First-principles data

Calculations on a single oxygen vacancy near the interface between (100)-oriented orthorhombic Hf0.5Zr0.5O2 and the amorphous SiO2 beneath it (o-Hf0.5Zr0.5O2, 5.7 Å from interface 2, 2×Hf + 1×Zr coordination) with HSE (remark: one site in one model; this method missed its lab check) yield an E_t − E_V (0/-2, o-Hf0.5Zr0.5O2) of 5.00 eV, a transition level below conduction band of orthorhombic Hf0.5Zr0.5O2 (0/-2) of 0.57 eV, an E_t − E_v (0/-2), a-SiO2 of 5.37 eV and a separation between the amorphous SiO2 conduction-band edge and the 0/-2 trap level, E_C − E_t of 2.10 eV.
With HISS, we obtain for a single oxygen vacancy near the interface between (100)-oriented orthorhombic Hf0.5Zr0.5O2 and the amorphous Al2O3 beneath it (distance to interface 1 = 0.0 Å, in a-Al2O3, nearest neighbors 2 × Al, 1 × Hf, 1 × Zr) (remark: one site in one model; a lower structure may be missing; the same calculation in HSE06 missed its lab check) an E_t − E_V (+2/+1, o-Hf0.5Zr0.5O2) of 4.88 eV.